First-principles data

Nb-Ni compound NbNi₇ (space group P6̄m2), neutral vacant Ni site (Va_Ni) (site 3 of 3), 24 atoms/cell by DFT-HSE06 (remark: doubtful: the average over energy may be far from the value at the Fermi level itself, and can even change the other way) => electronic DOS in a window of about ±0.4 eV centered on the Fermi energy 0.685 states/eV per atom